Q: What does WC give for the point defect Ga_P[0] (next to 4 Ga) in InGa2Al3P6 (P3m1) (48 atoms/cell)?
A: The highest spin magnetic moment among all atomic sites is 0.000 μB.

Q: What does rVV10 give for an atomically thin sheet of Ca2MnI6 (P-31m) (2-layer)?
A: The highest spin magnetic moment among all atomic sites is 4.540 μB.

Q: What does LDA give for the point defect As_Te in Cs6OTe2 (Fm-3m) (25% As substitution) (remark: doubtful: differences from other cells or methods may come from unequal k-meshes, smearings or other settings)?
A: The highest spin magnetic moment among all atomic sites is 0.333 μB.

Q: What does r²SCAN give for a (10-10)-cut slab of Rb2LiCrI6 (thickness ≈ 14 Å, indices referred to the ordered cell, Br substituted for the outermost I)?
A: The highest spin magnetic moment among all atomic sites is 3.127 μB.

Q: What does LDA+U give for an atomically thin sheet of CoBr2 (P-3m1) (layer number N = 1)?
A: The highest spin magnetic moment among all atomic sites is 2.575 μB.

Q: What does PBEsol give for the point defect Mn_Ga[0] in MnFeGa (I4mm) (27 atoms/cell) (remark: doubtful)?
A: The highest spin magnetic moment among all atomic sites is 2.576 μB.

Q: What does r²SCAN give for the point defect Mo_V in Bi4V2O11 (P-1) (substitution level 1/4) (remark: doubtful: differences from other cells or methods may come from unequal k-meshes, smearings or other settings)?
A: The highest spin magnetic moment among all atomic sites is 0.384 μB.

Q: What does r²SCAN+D3(BJ) give for MoSCl3 (P-1)?
A: The highest spin magnetic moment among all atomic sites is 0.763 μB.

Q: What does HSE06 give for MoWIn2O8 (P-1)?
A: The highest spin magnetic moment among all atomic sites is 1.652 μB.

Q: What does MS1 give for a sheet of UNI (P4/nmm) (1 layer)?
A: The highest spin magnetic moment among all atomic sites is 1.986 μB.

Task: estimate the HSE12 result for a (100)-cut slab of EuTiO3Cl (~9 Å thick).
Answer: highest spin magnetic moment among all atomic sites 5.928 μB

Task: estimate the PBEsol result for SrAgCrTe3 (P2_1/m).
Answer: highest spin magnetic moment among all atomic sites 3.099 μB